First-principles data

At the HSE06-D3(BJ) on r2SCAN+rVV10 geometries level, a bilayer of GaSe-type Ga2SeTe (Se-Ga-Ga-Te from the bottom) on GaSe-type Ga2SeTe (Te-Ga-Ga-Se from the bottom) in AbbA AccA stacking (sites lettered from the bottom, anions in capitals) (remark: not checked against measurements; sensitive to the layer spacing, which this method didn't relax) shows an E_rel vs. AbbA BaaB stacking of 115.47 meV per unit cell.